Simulation summary

HISS gives the (100) surface plane of tetragonal MgAg2GeS4 in I-4 (14.1-Å-thick slab) an ionization energy of 7.16 eV. PBEsol predicts that the (001) surface plane of orthorhombic lead sesquioxide in Pnma (5.9-Å-thick slab) has an ionization energy of 5.39 eV. BEEF-vdW gives the (11-20) surface of Sr2SbBr in R-3m (9.5 Å film) an ionization energy of 3.95 eV. WC gives the (110) surface of RbAlO2 in I-42d (15.8 Å film) an ionization energy of 4.42 eV.